DFT results

Compound; Symmetry; Theory; Incompressibility [GPa]
AsAu; P42/mmc; r2SCAN; 86